Calculated properties

Task: estimate the r²SCAN result for the Rh_i defect in hexagonal vanadium aluminum carbide (#194).
Answer: magnetic moment of Rh 0 μB, relaxation volume 17.7 Å³, shortest Rh-Al distance 2.19 Å and shortest Rh-V distance 2.73 Å

Q: What does r²SCAN give for Rh on Al's site in Al (Fm-3m)?
A: The magnetic moment of Rh is 0 μB, the relaxation volume is -7.5 Å³ and the shortest Rh-Al distance is 2.77 Å.